First-principles data

HSE06 with r²SCAN's spin-orbit shift run on 1L-SnSe2/1L-PdS2 finished: calculated band gap of PdS2 = 2.21 eV, calculated band gap of SnSe2 = 1.45 eV
HSE06 with r²SCAN's spin-orbit shift run on 1L-PtSeS/1L-W0.5Mo0.5Te2 finished: calculated band gap of W0.5Mo0.5Te2 = 1.29 eV, calculated band gap of PtSeS = 2.11 eV
HSE06 with r²SCAN's spin-orbit shift run on 1L-PtO2/1L-HfNBr finished: calculated band gap of HfNBr = 2.97 eV, calculated band gap of PtO2 = 3.43 eV
HSE06 with r²SCAN's spin-orbit shift run on In2Se3-oct on WSi2N4 finished: calculated band gap of WSi2N4 = 2.73 eV, calculated band gap of In2Se3-oct = 1.50 eV
HSE06 with r²SCAN's spin-orbit shift run on MoS2 on HfNBr finished: calculated band gap of HfNBr = 2.97 eV, calculated band gap of MoS2 = 2.07 eV
HSE06 with r²SCAN's spin-orbit shift run on ZrSSe on PtTe2 (remark: unreliable, as it has next to no gap) finished: calculated band gap of PtTe2 = 0.646 eV, calculated band gap of ZrSSe = 1.38 eV
HSE06 with r²SCAN's spin-orbit shift run on 1L-SnS2/1L-SiH (remark: unreliable, as it has next to no gap) finished: calculated band gap of SiH = 2.91 eV, calculated band gap of SnS2 = 2.46 eV
HSE06 with r²SCAN's spin-orbit shift run on 1L-PtSe2/1L-WSi2N4 finished: calculated band gap of WSi2N4 = 2.73 eV, calculated band gap of PtSe2 = 1.74 eV
HSE06 with r²SCAN's spin-orbit shift run on WS2 on WSe2 finished: calculated band gap of WSe2 = 1.72 eV, calculated band gap of WS2 = 2.04 eV
HSE06 with r²SCAN's spin-orbit shift run on 1L-BiTeBr/1L-TeO2 finished: calculated band gap of TeO2 = 3.67 eV, calculated band gap of BiTeBr = 1.41 eV
HSE06 with r²SCAN's spin-orbit shift run on 1L-SnSe/1L-MgAl2S4 finished: calculated band gap of MgAl2S4 = 3.02 eV, calculated band gap of SnSe = 1.51 eV
HSE06 with r²SCAN's spin-orbit shift run on 1L-SnS2/1L-In2Se3-tet finished: calculated band gap of In2Se3-tet = 1.50 eV, calculated band gap of SnS2 = 2.46 eV
HSE06 with r²SCAN's spin-orbit shift run on PtSeS on PtTeS finished: calculated band gap of PtTeS = 1.23 eV, calculated band gap of PtSeS = 2.11 eV
HSE06 with r²SCAN's spin-orbit shift run on 1L-MoS2/1L-ZrSeS finished: calculated band gap of ZrSeS = 1.38 eV, calculated band gap of MoS2 = 2.07 eV
HSE06 with r²SCAN's spin-orbit shift run on GeI2 on PtSe2 finished: calculated band gap of PtSe2 = 1.74 eV, calculated band gap of GeI2 = 2.66 eV
HSE06 with r²SCAN's spin-orbit shift run on PtO2 on GaSe finished: calculated band gap of GaSe = 2.98 eV, calculated band gap of PtO2 = 3.43 eV
HSE06 with r²SCAN's spin-orbit shift run on 1L-WTe2/1L-PtSTe finished: calculated band gap of PtSTe = 1.23 eV, calculated band gap of WTe2 = 1.14 eV
HSE06 with r²SCAN's spin-orbit shift run on 1L-PtS2/1L-WTe2 finished: calculated band gap of WTe2 = 1.14 eV, calculated band gap of PtS2 = 2.62 eV
HSE06 with r²SCAN's spin-orbit shift run on 1L-WTeSe/1L-WSeS finished: calculated band gap of WSeS = 1.90 eV, calculated band gap of WTeSe = 1.49 eV
HSE06 with r²SCAN's spin-orbit shift run on 1L-SiH/1L-ZrSSe (remark: unreliable, as it has next to no gap) finished: calculated band gap of ZrSSe = 1.38 eV, calculated band gap of SiH = 2.91 eV
HSE06 with r²SCAN's spin-orbit shift run on 1L-PtSeTe/1L-PtSSe finished: calculated band gap of PtSSe = 2.11 eV, calculated band gap of PtSeTe = 1.13 eV
HSE06 with r²SCAN's spin-orbit shift run on 1L-WS2/1L-PdSe2 finished: calculated band gap of PdSe2 = 2.25 eV, calculated band gap of WS2 = 2.04 eV
HSE06 with r²SCAN's spin-orbit shift run on 1L-SnS2/1L-HfS3 finished: calculated band gap of HfS3 = 1.94 eV, calculated band gap of SnS2 = 2.46 eV
HSE06 with r²SCAN's spin-orbit shift run on 1L-SnSe2/1L-PtTeSe finished: calculated band gap of PtTeSe = 1.13 eV, calculated band gap of SnSe2 = 1.45 eV
HSE06 with r²SCAN's spin-orbit shift run on 1L-PtO2/1L-WSeS finished: calculated band gap of WSeS = 1.90 eV, calculated band gap of PtO2 = 3.43 eV
HSE06 with r²SCAN's spin-orbit shift run on HfSSe on MoTe2 finished: calculated band gap of MoTe2 = 1.37 eV, calculated band gap of HfSSe = 1.41 eV
HSE06 with r²SCAN's spin-orbit shift run on 1L-PtSTe/1L-WSe2 finished: calculated band gap of WSe2 = 1.72 eV, calculated band gap of PtSTe = 1.23 eV
HSE06 with r²SCAN's spin-orbit shift run on 1L-HfS2/1L-MoSe2 finished: calculated band gap of MoSe2 = 1.79 eV, calculated band gap of HfS2 = 2.01 eV
HSE06 with r²SCAN's spin-orbit shift run on PtSTe on WS2 finished: calculated band gap of WS2 = 2.04 eV, calculated band gap of PtSTe = 1.23 eV
HSE06 with r²SCAN's spin-orbit shift run on 1L-SiH/1L-HfSe2 finished: calculated band gap of HfSe2 = 1.13 eV, calculated band gap of SiH = 2.91 eV
HSE06 with r²SCAN's spin-orbit shift run on 1L-HfSeS/1L-PtSeS finished: calculated band gap of PtSeS = 2.11 eV, calculated band gap of HfSeS = 1.41 eV
HSE06 with r²SCAN's spin-orbit shift run on 1L-WTeS/1L-MoTeS finished: calculated band gap of MoTeS = 1.49 eV, calculated band gap of WTeS = 1.65 eV